Crystal  Case  Functional  Remark  Result
non-crystalline Si3N4 with 4.3 surface NH2 and 4.3 surface NH per square nanometer  reaction N-H* + SiHCl3 → N-SiHCl2* + HCl, 1.16 nm² surface unit cell  rev-vdW-DF2//r²SCAN+rVV10  r2SCAN+rVV10 missed its lab check on barriers; its edge-sharing tetrahedra may be unusually reactive; one patch of a glass that a learned potential made; the slab has a lower form  energy of the transition state with respect to the separated reactants -0.33 eV
amorphous SiO2 surface with an OH density of 4.1 nm⁻²  reaction [C2H3O2]* + MoO2Cl2 → Cl* + [C2H3O2]MoO2Cl at a full inhibitor layer of acetic acid (bound by AcOH + OH* → C2H3O2* + H2O; 3.4 per nm²), less one molecule per cell,, 1.45 nm² surface unit cell  optB88-vdW//r²SCAN+rVV10  not checked against measurements; one patch of a glass that a learned potential made; the slab has a lower form  energy of the transition state with respect to the separated reactants 0.59 eV; activation barrier relative to the adsorbed state 1.43 eV; adsorbed-product state energy with respect to the isolated reactants -0.75 eV; overall energy change of reaction from isolated reactants to isolated products 0.38 eV
amorphous HfO2 surface with an OH density of 6.7 nm⁻²  reaction Ru(tmm)(CO)3 → Ru(tmm)(CO)2* + CO (Ru(tmm)(CO)3 = tricarbonyl(trimethylenemethane)ruthenium) at a full inhibitor layer of acetylacetone (enol) (bound by Hacac + OH* → C5H7O2* + H2O; 3.3 per nm²), 1.19 nm² surface unit cell  rev-vdW-DF2//r²SCAN+rVV10  not checked against measurements; from a constrained structure, not a true saddle; one patch of a glass that a learned potential made  energy of the transition state with respect to the separated reactants 3.72 eV; activation barrier relative to the adsorbed state 4.19 eV; inhibitor-induced shift in transition-state energy (inhibited minus uninhibited surface, each at its best site) 2.83 eV
clean W(110) surface  reaction Mo(cht)(CO)3 → C10H7MoO3* + H* (by C-H scission; Mo(cht)(CO)3 = tricarbonyl(cycloheptatriene)molybdenum) at a full inhibitor layer of aniline (bound by aniline → C6H6N* + ½ H2; 2.0 per nm²), less one molecule per cell,, 1.48 nm² surface unit cell  rev-vdW-DF2//r²SCAN+rVV10  not checked against measurements  energy of the transition state with respect to the separated reactants -4.96 eV; activation barrier relative to the adsorbed state 0.23 eV; inhibitor-induced shift in transition-state energy (inhibited minus uninhibited surface, each at its best site) 0.28 eV; adsorbed-product state energy with respect to the isolated reactants -5.93 eV
hydroxylated α-Al2O3(0001), with 15.3 bridging OH per nm²  reaction O-AlMe2* + O3 → O-AlMe(CH2-OOOH)* (oxidant's insertion; following O-H* + AlMe3 → O-AlMe2* + CH4; the grafted Al is bonded to one O and one OH of the surface), 1.37 nm² cell  rev-vdW-DF2//r²SCAN+rVV10  not checked against measurements; a higher saddle may lie on the way; one determinant describes ozone poorly  ETS − E(separated reactants) 0.15 eV
clean Ru(0001) surface  reaction [C2H3O2]* + Hf(OtBu)4 → OtBu* + [C2H3O2]Hf(OtBu)3* (Hf(OtBu)4 = tetrakis(tert-butoxo)hafnium) at a full inhibitor layer of acetic acid (bound by AcOH → C2H3O2* + ½ H2; 7.6 per nm²), less one molecule per cell,, 1.57 nm² surface unit cell  rev-vdW-DF2//r²SCAN+rVV10  not checked against measurements; from a constrained structure, not a true saddle; its electronic state is in doubt  energy of the transition state with respect to the separated reactants 4.69 eV; activation barrier relative to the adsorbed state 5.31 eV
clean Mo(110) surface  reaction Ru(tmm)(CO)3 → Ru(tmm)(CO)2* + CO* (Ru(tmm)(CO)3 = tricarbonyl(trimethylenemethane)ruthenium) at a full inhibitor layer of (dimethylamino)trimethylsilane (bound by SiMe3(NMe2) → SiC5H14N* + ½ H2; 2.0 per nm²), less one molecule per cell,, 1.54 nm² surface unit cell  rev-vdW-DF2//r²SCAN+rVV10  not checked against measurements; from a constrained structure, not a true saddle  energy of the transition state with respect to the separated reactants -4.59 eV; activation barrier relative to the adsorbed state 0.46 eV; inhibitor-induced shift in transition-state energy (inhibited minus uninhibited surface, each at its best site) 0.17 eV
clean Cu(111) surface  reaction Ru(EtCp)2 → C14H17Ru* + H* (by C-H scission; Ru(EtCp)2 = bis(ethylcyclopentadienyl)ruthenium) at a full inhibitor layer of methanethiol (bound by MeSH → CH3S* + ½ H2; 6.1 per nm²), less one molecule per cell,, 1.48 nm² surface unit cell  optB88-vdW//r²SCAN+rVV10  not checked against measurements; an unconfirmed saddle; the inhibitors move aside, over an unknown barrier  energy of the transition state with respect to the separated reactants 1.14 eV; activation barrier relative to the adsorbed state 2.13 eV; inhibitor-induced shift in transition-state energy (inhibited minus uninhibited surface, each at its best site) 0.97 eV